Simulation summary

r2SCAN on r2SCAN+rVV10 geometries run on amorphous Al₂O₃ surface at a coverage of 7.2 F atoms per nm², intact adsorbed N2H4, surface concentration Γ = 0.90 nm⁻² (remark: one small patch, and a learned potential made the glass; the surface is metastable, as it has a lower form) finished: adsorbate-induced VL shift vs. the surface before adsorption = -1.10 eV